Calculated properties

| compound | space group | functional | theoretical density [g/cm³] | energy relative to competing phases [meV atom⁻¹] | cohesive energy (E_coh) [eV atom⁻¹] | experiment |
|---|---|---|---|---|---|---|
| aragonite CaCO3 | Pnma | r²SCAN | 2.92 | 33 | 6.04 | density = 2.94 g/cm³ (aragonite, 298 K); CaCO3 (R-3c): cohesive energy = 2849.3 kJ/mol (298 K, standard enthalpy of atomisation) |